Computed values

Within r2SCAN meta-GGA, BaTi5GaN2 (P-1, triclinic) (remark: the magnetic order is undecided) is found to have a net moment of 0.00 μB/atom.

Within r²SCAN+U+rVV10, AgFeO(SeO3) (P21/c, monoclinic) is found to have a volume of 12.7 Å³/atom.

Zr5Al3C2 (I4/mmm, tetragonal) was studied in r2SCAN meta-GGA, where its energy of formation equals -0.54 eV/atom.

TiTaS6 (P-1, triclinic) was studied in r2SCAN meta-GGA, where its bulk modulus equals 32 GPa.

Within r2SCAN meta-GGA, Sc3Ge2 (R3m, rhombohedral) is found to have a density of 4.66 g/cm³, an energy above competing phases of 37 meV/atom, a cohesive energy of 4.85 eV/atom and a states at Fermi level of 0.53 per eV per atom.

Within r2SCAN meta-GGA, TiAlSi2C3N(10-13) surface (P3m1, trigonal) (remark: may be polar) is found to have a surface energy of 2.77 J/m2.

Within r2SCAN meta-GGA, Co2Ga (I4/mmm, tetragonal) is found to have a shear modulus of 64 GPa and a Young's modulus of 170 GPa.

Within r2SCAN meta-GGA, Y2Al (P63/mmc) is found to have a volume of 26.7 Å³/atom.